When an In atom (with a share of the trapped electrons; neighbours O at 2.08, 2.20, 2.25 and 2.32 Å; nearest metal In at 2.74 Å; 4.47 Å from the defect) at interstitial H (charge -1; as a hydroxyl; nearest metals Zn at 2.5 Å, In at 2.7 Å, In at 2.7 Å, Zn at 3.1 Å and In at 3.3 Å) in amorphous InGaZnO4 of low density (5.24 g/cm³) is calculated with r2SCAN ΔSCF (remark: not checked against measurements; a learned potential made the glass; it may ionize in a larger cell; metals trap two of the electrons, and in HSE06 such forms are almost never as stable as charge +1; includes a lasting rearrangement of the glass; without the cell's charged background, about 0.2 eV higher per unit of positive charge), the core-level In 3d binding-energy shift (relative to its element's mean in the defect-free film) is -0.73 eV. When an In atom (with a share of the trapped electrons; neighbours O at 2.05, 2.20, 2.30 and 2.50 Å; nearest metal In at 2.90 Å; 3.86 Å from the defect) at interstitial H (charge -1; as a hydroxyl; nearest metals In at 2.7 Å, In at 2.9 Å, In at 2.9 Å, In at 3.0 Å and In at 3.2 Å) in a-In2O3 is calculated with r2SCAN ΔSCF (remark: not checked against measurements; a learned potential made the glass; the structure isn't a minimum in HSE06; it may ionize in a larger cell; metals trap two of the electrons, and in HSE06 such forms are almost never as stable as charge +1; includes a lasting rearrangement of the glass; without the cell's charged background, about 0.2 eV higher per unit of positive charge), the core-level In 3d binding-energy shift (relative to its element's mean in the defect-free film) is -0.39 eV.